{"formula": "AsPoTh", "sg": "P4/nmm", "xc": "r2SCAN+rVV10", "E_f [eV per atom]": -1.06}